Simulation summary

Formula  System  Method  Remark  Result
wet-etch step in which H3PO4 in water breaks the Si-O bond of the SiO2 cluster model Si(OH)3-OSiH3  no further explicit waters, etchant at 1 mol/L, associative path  ωB97M-V/C-PCM//B3LYP-D4  this method missed its lab check; in ωB97M-V/SMD it lies below a neighboring minimum, so is no barrier from that side  ΔG(isolated reactants → transition state 2) for cleavage of the Si–O bond at 25 °C 54.3 kJ/mol
the aqueous cleavage of the Ge-Si bond of GeH2(SiH3)-SiH3 (a cluster model of SiGe) by water  4 further explicit waters, in pure water, direct path with no adduct  r2SCAN-D4/SMD//B3LYP-D4  this method missed its lab check; in ωB97M-V/SMD it lies below a neighboring minimum, so is no barrier from that side  Gibbs free energy of TS2 (Ge–O bond cleavage with H transfer) relative to the separated reactants at 25 °C 172.1 kJ/mol
Si cluster model Si(OH)3-SiH(SiH3)2 undergoing Si-Si oxidation by aqueous peroxyacetic acid  3 additional explicit water molecules, 1 M etchant, stepwise oxidation  ωB97M-V/SMD//B3LYP-D4  this method missed its lab check; in ωB97M-V/SMD it lies below a neighboring minimum, so is no barrier from that side  G(TS2) − G(separated reactants) for H transfer at 25 °C 52.1 kJ/mol
aqueous etching of the Si–O linkage of the cluster Si(OH)3-OB(OH)2, modelling borosilicate glass, by two HF molecules  associative route in 1 M pre-associated etchant with 3 extra explicit solvent waters  ωB97M-V/SMD//B3LYP-D4  this method missed its lab check; in ωB97M-V/SMD it lies below a neighboring minimum, so is no barrier from that side  G(TS2) − G(separated reactants) for H transfer at 25 °C 30.0 kJ/mol
the aqueous cleavage of the Si-Ge bond of SiH(GeH3)(OH)-GeH3 (a cluster model of SiGe) by OH⁻ with N(CH3)4⁺  3 further explicit waters, etchant at 1 mol/L, its parts already together, associative path  LC-ωPBE-D3(BJ)/SMD//B3LYP-D4  this method missed its lab check; in ωB97M-V/SMD it lies below a neighboring minimum, so is no barrier from that side  ΔG(isolated reactants → transition state 2) for cleavage of the Si–Ge bond at 25 °C 15.0 kJ/mol
the aqueous cleavage of the Si-N bond of Si(NH2)(OH)2-NHSiH3 (a cluster model of silicon nitride) by HF with HCl  3 further explicit waters, etchant at 1 mol/L, its parts already together, associative path  LC-ωPBE-D3(BJ)/SMD//B3LYP-D4  this method missed its lab check; in ωB97M-V/SMD it lies below a neighboring minimum, so is no barrier from that side  G(TS2) − G(separated reactants) for H transfer at 25 °C -50.5 kJ/mol
Ge–Si bond oxidation in GeH2F-SiH3 (SiGe model cluster) by aqueous HO2⁻  3 additional explicit water molecules, 1 M etchant, stepwise oxidation  DLPNO-CCSD(T)/CBS//B3LYP-D4 plus ωB97M-V/SMD solvation  this method missed its lab check; the vibrations don't confirm a saddle  Gibbs energy of the second transition state relative to the separated reactants (Si-O forms and Ge-O breaks, 25 °C) 25.0 kJ/mol
cleavage of the Si–Ge bond by aqueous F⁻ in the Si(GeH3)(OH)2-GeH3 cluster model of SiGe  no further explicit waters, etchant at 1 mol/L, associative path  ωB97M-V/C-PCM//B3LYP-D4  this method missed its lab check; in ωB97M-V/SMD it lies below a neighboring minimum, so is no barrier from that side; with so few waters the separated reactants lie too high, so the etchant seems too reactive  ΔG(isolated reactants → transition state 2) for cleavage of the Si–Ge bond at 25 °C -63.7 kJ/mol
Ta–O bond cleavage in TaO(OH)2-OTaO(OH)2 (a cluster model of Ta2O5) by HF2⁻ in aqueous solution  no further explicit solvent waters, etchant at 1 M, metal binds the new group first  PBE0-D3(BJ)/SMD//B3LYP-D4  this method missed its lab check; in ωB97M-V/SMD it lies below a neighboring minimum, so is no barrier from that side; includes the metal's uptake of water; the metal may hold too few waters; with so few waters the separated reactants lie too high, so the etchant seems too reactive; forms with a further bridge, which can be much lower, were left out  Gibbs energy change from the separated reactants to transition state 2 (formation of the Ta–F bond accompanied by hydrogen transfer) at 25 °C -40.3 kJ/mol
Si-O bond breaking by H2O, with assistance from H3PO4, in the water-solvated SiF3-OSiF3 cluster model of SiO2  explicit solvation by 3 further H2O, 1 mol dm⁻³ etchant, by an associative mechanism  r2SCAN-D4/SMD//B3LYP-D4  this method missed its lab check; in ωB97M-V/SMD it lies below a neighboring minimum, so is no barrier from that side  G_rel of the 2nd TS (2 H transfers, T = 25 °C, zero at isolated reactants) -11.4 kJ/mol
the aqueous cleavage of the Si-O bond of Si(OSiH3)(OH)2-OH (a cluster model of SiO2) by water  3 further explicit waters, in pure water, associative path  LC-ωPBE-D3(BJ)/SMD//B3LYP-D4  this method missed its lab check; in ωB97M-V/SMD it lies below a neighboring minimum, so is no barrier from that side  G_rel of the 2nd TS (2 H transfers, T = 25 °C, zero at isolated reactants) 79.4 kJ/mol; ΔG(separated reactants → TS3) at 25 °C with 2 H transfers in TS3 81.1 kJ/mol
the aqueous cleavage of the Si-C bond of Si(CH3)(OH)2-CH3 (a cluster model of a low-k organosilicate) by HF  3 further explicit waters, etchant at 1 mol/L, dissociative path  r2SCAN-D4/SMD//B3LYP-D4  this method missed its lab check; no saddle was found, so a constrained structure stands in for it  G_rel of TS2 (Si–F forming, 2 × H transfer, 25 °C, zero at isolated reactants) 112.1 kJ/mol